Calculated properties

NiCu$_3$ [Pm$\bar{3}$m]; DFT (PBEsol); volume 11.0 Å³/atom